Calculations on polar orthorhombic (Pca21) Hf<sub>0.5</sub>Zr<sub>0.5</sub>O<sub>2</sub> with Mg on 6.25% of the cation sites and compensating vacancies on 3.12% of the O sites ((111) film, +2% biaxial strain, Hf<sub>15</sub>Zr<sub>15</sub>Mg<sub>2</sub>O<sub>62</sub> SQS cell, single domain, axis 1 = long axis, axis 3 ∥ P (fluorite reference)) with r2SCAN+rVV10 (remark: not checked against measurements) yield an effective d<sub>33</sub> of a film clamped by its substrate, along the film normal of 3.91 pm/V.

Calculations on wurtzite-type ZnO with calcium substituted on 25% of the cation sites (single-domain (0001) epitaxial film, -3% biaxial strain, alloy modeled by one Zn<sub>36</sub>Ca<sub>12</sub>O<sub>48</sub> SQS) with r2SCAN+rVV10 (remark: this method missed its lab check) yield an effective d<sub>33</sub> of a film clamped by its substrate, along the film normal of 6.86 pm/V.

With DFT (LDA), we obtain for polar orthorhombic (Pca21) Hf0.5Zr0.5O2 with Sc on 6.25% of the cation sites and compensating vacancies on 1.56% of the O sites ((001) film at -1% biaxial strain, one quasi-random Hf15Zr15Sc2O63 cell, single domain, axis 1 the long one and 3 along the polarization as counted from fluorite) (remark: not checked against measurements) an effective d<sub>33</sub> of a film clamped by its substrate, along the film normal of -2.82 pm/V.

With r2SCAN+rVV10, we obtain for wz-AlN:Zn,Zr with 16.7% Zn and 16.7% Zr as percentages of all cation sites (single-domain (0001) epitaxial film, +1% biaxial strain, alloy modeled by one Al<sub>32</sub>Zn<sub>8</sub>Zr<sub>8</sub>N<sub>48</sub> SQS) (remark: this method missed its lab check) an effective d<sub>33</sub> of a film clamped by its substrate, along the film normal of 9.74 pm/V.

With r2SCAN+rVV10, we obtain for wurtzite-type Al<sub>0.67</sub>Sc<sub>0.33</sub>N with boron substituted on 8.33% of the cation sites (single-domain (0001) epitaxial film, 0% biaxial strain, alloy modeled by one Al<sub>28</sub>Sc<sub>16</sub>B<sub>4</sub>N<sub>48</sub> SQS) (remark: this method missed its lab check) an effective d<sub>33</sub> of a film clamped by its substrate, along the film normal of 10.96 pm/V.

Calculations on wurtzite GaN with Mg on 16.7% of the cation sites and Hf on 16.7% of the cation sites ((0001) film at -2% biaxial strain, one quasi-random Ga32Mg8Hf8N48 cell, single domain) with DFT-PBEsol (remark: the same calculation in r2SCAN+rVV10 missed its lab check) yield an effective d<sub>33</sub> of a film clamped by its substrate, along the film normal of 3.58 pm/V.

Calculations on polar orthorhombic (Pca21) Hf<sub>0.5</sub>Zr<sub>0.5</sub>O<sub>2</sub> with Ba on 3.12% of the cation sites and compensating vacancies on 1.56% of the O sites ((001) film, +1% biaxial strain, Zr<sub>16</sub>Hf<sub>15</sub>BaO<sub>63</sub> SQS cell, single domain, axis 1 = long axis, axis 3 ∥ P (fluorite reference)) with DFT (LDA) (remark: not checked against measurements) yield an effective d<sub>33</sub> of a film clamped by its substrate, along the film normal of -5.43 pm/V.

With DFT-HSE06, we obtain for Pca2_1 ZrO<sub>2</sub>:Ge (6.25% of cation sites) with the dopants placed in successive adjacent cation planes perpendicular to the polar phase's c axis (zero external stress, Zr<sub>30</sub>Ge<sub>2</sub>O<sub>64</sub> periodic cell, one domain, index 1 for the long axis and 3 for the polar axis, pointing along P relative to fluorite) (remark: not checked against measurements) a d<sub>33</sub>,f of a substrate-clamped film along the c axis of -3.85 pm/V.

Calculations on wz-AlN:Zn,Hf with 8.33% Zn and 8.33% Hf as percentages of all cation sites (single-domain (0001) epitaxial film, +3% biaxial strain, alloy modeled by one Al<sub>40</sub>Zn<sub>4</sub>Hf<sub>4</sub>N<sub>48</sub> SQS) with r2SCAN+rVV10 (remark: this method missed its lab check) yield an effective d<sub>33</sub> of a film clamped by its substrate, along the film normal of 10.58 pm/V.

With DFT-PBEsol, we obtain for wz-AlN:Mg,Zr with 8.33% Mg and 8.33% Zr as percentages of all cation sites (single-domain (0001) epitaxial film, -1% biaxial strain, alloy modeled by one Al<sub>40</sub>Mg<sub>4</sub>Zr<sub>4</sub>N<sub>48</sub> SQS) (remark: the same calculation in r2SCAN+rVV10 missed its lab check) an effective d<sub>33</sub> of a film clamped by its substrate, along the film normal of 5.83 pm/V.

Calculations on wz-AlN:Mg,Ta with 33.3% Mg and 16.7% Ta as percentages of all cation sites (zero external stress, random alloy modelled by one Al<sub>24</sub>Mg<sub>16</sub>Ta<sub>8</sub>N<sub>48</sub> SQS, no domain walls) with DFT-PBEsol (remark: the same calculation in r2SCAN+rVV10 missed its lab check; functionals disagree widely) yield a d<sub>33</sub>,f of a substrate-clamped film along the c axis of 30.65 pm/V.

With r2SCAN+rVV10, we obtain for polar orthorhombic (Pca21) HfO<sub>2</sub> with Be on 3.12% of the cation sites and compensating vacancies on 1.56% of the O sites ((001) film, -2% biaxial strain, Hf<sub>31</sub>BeO<sub>63</sub> SQS cell, single domain, axis 1 = long axis, axis 3 ∥ P (fluorite reference)) (remark: not checked against measurements) an effective d<sub>33</sub> of a film clamped by its substrate, along the film normal of -2.62 pm/V.

With DFT-r2SCAN, we obtain for substoichiometric polar Pca2_1 ZrO<sub>2</sub> with uncompensated oxygen vacancies occupying 1.56% of the O sublattice ((001) thin film biaxially strained by 0%, Zr<sub>32</sub>O<sub>63</sub> simulation cell, single-domain state, x_1 along the long axis, x_3 along P measured from fluorite) (remark: not checked against measurements) an effective d<sub>33</sub> of a film clamped by its substrate, along the film normal of -4.55 pm/V.

Calculations on wurtzite-type Al<sub>0.75</sub>Sc<sub>0.25</sub>N with boron substituted on 8.33% of the cation sites (single-domain (0001) epitaxial film, 0% biaxial strain, alloy modeled by one Al<sub>32</sub>Sc<sub>12</sub>B<sub>4</sub>N<sub>48</sub> SQS) with DFT-r2SCAN (remark: the same calculation in r2SCAN+rVV10 missed its lab check) yield an effective d<sub>33</sub> of a film clamped by its substrate, along the film normal of 8.69 pm/V.

With r2SCAN+rVV10, we obtain for polar orthorhombic (Pca21) ZrO<sub>2</sub> with Sr on 6.25% of the cation sites and compensating vacancies on 3.12% of the O sites ((001) film, -2% biaxial strain, Zr<sub>30</sub>Sr<sub>2</sub>O<sub>62</sub> SQS cell, single domain, axis 1 = long axis, axis 3 ∥ P (fluorite reference)) (remark: not checked against measurements; functionals disagree widely) an effective d<sub>33</sub> of a film clamped by its substrate, along the film normal of -3.18 pm/V.

With DFT-r2SCAN, we obtain for wurtzite-type ZnO with magnesium substituted on 16.7% of the cation sites (single-domain (0001) epitaxial film, -3% biaxial strain, alloy modeled by one Zn<sub>40</sub>Mg<sub>8</sub>O<sub>48</sub> SQS) (remark: the same calculation in r2SCAN+rVV10 missed its lab check) an effective d<sub>33</sub> of a film clamped by its substrate, along the film normal of 3.49 pm/V.

Calculations on wz-GaN:Zn,Zr with 16.7% Zn and 16.7% Zr as percentages of all cation sites (single-domain (0001) epitaxial film, +2% biaxial strain, alloy modeled by one Ga<sub>32</sub>Zn<sub>8</sub>Zr<sub>8</sub>N<sub>48</sub> SQS) with DFT-PBEsol (remark: the same calculation in r2SCAN+rVV10 missed its lab check) yield an effective d<sub>33</sub> of a film clamped by its substrate, along the film normal of 10.67 pm/V.

Calculations on wurtzite GaN with Lu on 8.33% of the cation sites ((0001) film at +3% biaxial strain, one quasi-random Ga44Lu4N48 cell, single domain) with DFT-r2SCAN (remark: the same calculation in r2SCAN+rVV10 missed its lab check) yield an effective d<sub>33</sub> of a film clamped by its substrate, along the film normal of 5.16 pm/V.

With DFT (LDA), we obtain for wz-AlN:Mg,Si with 16.7% Mg and 16.7% Si as percentages of all cation sites (single-domain (0001) epitaxial film, +2% biaxial strain, alloy modeled by one Al<sub>32</sub>Mg<sub>8</sub>Si<sub>8</sub>N<sub>48</sub> SQS) (remark: the same calculation in r2SCAN+rVV10 missed its lab check) an effective d<sub>33</sub> of a film clamped by its substrate, along the film normal of 7.26 pm/V.

Calculations on o-ZrO<sub>2</sub> (Pca2₁, polar) ((101) thin film under -1% epitaxial strain, equal biaxial, single-domain, Cartesian 1 along the longest lattice vector, 3 along +P with fluorite as the zero of polarization) with DFT-PBEsol (remark: not checked against measurements) yield an effective d<sub>33</sub> of a film clamped by its substrate, along the film normal of -4.90 pm/V.

Calculations on polar orthorhombic (Pca21) Hf<sub>0.5</sub>Zr<sub>0.5</sub>O<sub>2</sub> with Y on 6.25% of the cation sites and compensating vacancies on 1.56% of the O sites ((111) film, +1% biaxial strain, Hf<sub>15</sub>Zr<sub>15</sub>Y<sub>2</sub>O<sub>63</sub> SQS cell, single domain, axis 1 = long axis, axis 3 ∥ P (fluorite reference)) with DFT-r2SCAN (remark: not checked against measurements) yield an effective d<sub>33</sub> of a film clamped by its substrate, along the film normal of -1.30 pm/V.

Calculations on GaN in the wurtzite structure ((0001)-oriented film, ε = +2% (biaxial), monodomain) with DFT (LDA) (remark: not checked against measurements) yield an effective d<sub>33</sub> of a film clamped by its substrate, along the film normal of 2.82 pm/V.

With DFT-r2SCAN, we obtain for polar orthorhombic (Pca21) HfO<sub>2</sub> with Mg on 6.25% of the cation sites and compensating vacancies on 3.12% of the O sites ((001) film, 0% biaxial strain, Hf<sub>30</sub>Mg<sub>2</sub>O<sub>62</sub> SQS cell, single domain, axis 1 = long axis, axis 3 ∥ P (fluorite reference)) (remark: not checked against measurements) an effective d<sub>33</sub> of a film clamped by its substrate, along the film normal of -1.85 pm/V.

Calculations on wz-AlN:Mg,Ti with 8.33% Mg and 8.33% Ti as percentages of all cation sites (single-domain (0001) epitaxial film, -1% biaxial strain, alloy modeled by one Al<sub>40</sub>Mg<sub>4</sub>Ti<sub>4</sub>N<sub>48</sub> SQS) with DFT (LDA) (remark: the same calculation in r2SCAN+rVV10 missed its lab check) yield an effective d<sub>33</sub> of a film clamped by its substrate, along the film normal of 5.42 pm/V.

Calculations on Al,Si-codoped polar orthorhombic (Pca2_1) Hf<sub>0.5</sub>Zr<sub>0.5</sub>O<sub>2</sub> with Al on 6.25% and Si on 3.12% of the cation sites and compensating vacancies on 1.56% of the O sites (zero stress, single Zr<sub>15</sub>Hf<sub>14</sub>Al<sub>2</sub>SiO<sub>63</sub> SQS, single domain, axis 1 ∥ long axis, axis 3 ∥ P (fluorite reference)) with DFT (LDA) (remark: not checked against measurements) yield a d<sub>33</sub>,f of a substrate-clamped film along the c axis of -4.13 pm/V.

Calculations on polar o-ZrO<sub>2</sub> with 6.25% of the cations replaced by Si ((001) film, -3% biaxial strain, Zr<sub>30</sub>Si<sub>2</sub>O<sub>64</sub> SQS cell, single domain, axis 1 = long axis, axis 3 ∥ P (fluorite reference)) with r2SCAN+rVV10 (remark: not checked against measurements; functionals disagree widely) yield an effective d<sub>33</sub> of a film clamped by its substrate, along the film normal of 0.01 pm/V.

Calculations on polar orthorhombic (Pca21) ZrO<sub>2</sub> with Sr on 3.12% of the cation sites and compensating vacancies on 1.56% of the O sites ((111) film, +3% biaxial strain, Zr<sub>31</sub>SrO<sub>63</sub> SQS cell, single domain, axis 1 = long axis, axis 3 ∥ P (fluorite reference)) with DFT (LDA) (remark: not checked against measurements) yield an effective d<sub>33</sub> of a film clamped by its substrate, along the film normal of 12.22 pm/V.

Calculations on polar orthorhombic (Pca21) Hf<sub>0.5</sub>Zr<sub>0.5</sub>O<sub>2</sub> with Gd on 6.25% of the cation sites and compensating vacancies on 1.56% of the O sites ((111) film, -1% biaxial strain, Hf<sub>15</sub>Zr<sub>15</sub>Gd<sub>2</sub>O<sub>63</sub> SQS cell, single domain, axis 1 = long axis, axis 3 ∥ P (fluorite reference)) with DFT-PBEsol (remark: not checked against measurements) yield an effective d<sub>33</sub> of a film clamped by its substrate, along the film normal of -2.82 pm/V.

With DFT (LDA), we obtain for Zr-doped wurtzite AlN with Zr on 6.25% of cation sites and charge-compensating vacancies on 2.08% of cation sites (single-domain (0001) epitaxial film, 0% biaxial strain, alloy modeled by one Al<sub>44</sub>Zr<sub>3</sub>N<sub>48</sub> SQS) (remark: the same calculation in r2SCAN+rVV10 missed its lab check) an effective d<sub>33</sub> of a film clamped by its substrate, along the film normal of 7.37 pm/V.

With DFT-PBEsol, we obtain for Si-doped wurtzite AlN with Si on 6.25% of cation sites and charge-compensating vacancies on 2.08% of cation sites (single-domain (0001) epitaxial film, +3% biaxial strain, alloy modeled by one Al<sub>44</sub>Si<sub>3</sub>N<sub>48</sub> SQS) (remark: the same calculation in r2SCAN+rVV10 missed its lab check) an effective d<sub>33</sub> of a film clamped by its substrate, along the film normal of 8.93 pm/V.

Calculations on polar orthorhombic (Pca21) HfO<sub>2</sub> with Mg on 3.12% of the cation sites and compensating vacancies on 1.56% of the O sites ((001) film, -1% biaxial strain, Hf<sub>31</sub>MgO<sub>63</sub> SQS cell, single domain, axis 1 = long axis, axis 3 ∥ P (fluorite reference)) with DFT-r2SCAN (remark: not checked against measurements) yield an effective d<sub>33</sub> of a film clamped by its substrate, along the film normal of -1.95 pm/V.

With DFT (LDA), we obtain for polar orthorhombic (Pca21) HfO2 with Al on 12.5% of the cation sites and compensating vacancies on 3.12% of the O sites ((001) film at -2% biaxial strain, one quasi-random Hf28Al4O62 cell, single domain, axis 1 the long one and 3 along the polarization as counted from fluorite) (remark: not checked against measurements; a more distorted form of the stress-free polar phase is lower) an effective d<sub>33</sub> of a film clamped by its substrate, along the film normal of -5.04 pm/V.